Simulation summary

| Compound | Space group | Case | Theory | Lattice thermal conductivity along the a axis [W/mK] | Phonon thermal conductivity along b [W/mK] | κ_L along c [W/mK] |
|---|---|---|---|---|---|---|
| Cs2MnSnTe4 | Fddd | at 300 K | r²SCAN+rVV10 | 0.78 | 0.34 | 0.27 |